{"compound": "[Cu(H3SiO4)2(H2O)3]/[Cu(H3SiO4)2]⁻ + 3 H2O couple in water", "system": "ligand, in any protonation state: silicate", "method": "PBE0-D3(BJ)/SMD//B3LYP-D4 with 12 explicit outer waters", "remark": "the method's mean absolute error on like measurements is 0.19 V", "standard reduction potential vs SHE [V]": 0.32}
{"compound": "single-electron reduction of the dication [TiF2(H2O)4]²⁺ to the monocation [TiF2(H2O)4]⁺ in aqueous solution", "method": "ωB97M-V/C-PCM//B3LYP-D4 with no outer waters and a literature proton hydration energy", "remark": "the same calculation in ωB97M-V/SMD missed its lab check", "standard reduction potential vs SHE [V]": 1.61}
{"compound": "half-cell reaction [Cu(C2H3O3)(H2O)4]⁺(aq) + e⁻ ⇌ [Cu(C2H3O3)(H2O)](aq) + 3 H2O in water", "system": "ligand, in any protonation state: glycolate", "method": "r2SCAN-D4/SMD//B3LYP-D4 with 12 explicit outer waters", "remark": "the method's mean absolute error on like measurements is 0.30 V", "standard reduction potential vs SHE [V]": -0.14}
{"compound": "reduction half-reaction of [AsO2(C2O4)(OH)]²⁻ in aqueous solution, [AsO2(C2O4)(OH)]²⁻ + 2 H⁺ + 2 e⁻ → [AsO(C2O4)(OH)]²⁻ + H2O", "system": "ligand, in any protonation state: oxalate", "method": "PBE0-D3(BJ)/SMD//B3LYP-D4 with 12 explicit outer waters", "remark": "the method's mean absolute error on like measurements is 0.19 V", "standard reduction potential vs SHE [V]": 0.41}